rev-vdW-DF2 gives the reaction MoCp2Cl2(g) + 4 Zn(C2H5)2(g) → Mo(s) + 2 Zn(C2H5)Cl(g) + 2 Zn(g) + 2 CpH(g) + 6 C2H4(g) + 2 H2(g) (remark: this method missed its lab check, putting depositions too far uphill) an electronic energy of reaction of 5.06 eV, a reaction free energy at 200 °C with each gas at 1 bar of -1.61 eV, a reaction free energy at 300 °C with each gas at 1 bar of -2.83 eV and a reaction free energy at 400 °C with each gas at 1 bar of -4.04 eV. RPBE//rev-vdW-DF2 gives the reaction PtF6(g) + 3 SiH4(g) → Pt(s) + 3 SiF2(g) + 6 H2(g) (remark: this method missed its lab check, putting depositions too far uphill) an electronic energy of reaction of -11.24 eV, a reaction free energy at 200 °C with each gas at 1 bar of -14.70 eV, a reaction free energy at 300 °C with each gas at 1 bar of -15.36 eV and a reaction free energy at 400 °C with each gas at 1 bar of -16.03 eV. rev-vdW-DF2 gives the reaction Co(CO)3(NO)(g) + O3(g) → Co(s) + 3 CO2(g) + NO(g) (remark: this method missed its lab check, putting depositions too far uphill) an electronic energy of reaction of -7.03 eV, a reaction free energy at 200 °C with each gas at 1 bar of -8.04 eV, a reaction free energy at 300 °C with each gas at 1 bar of -8.26 eV and a reaction free energy at 400 °C with each gas at 1 bar of -8.47 eV.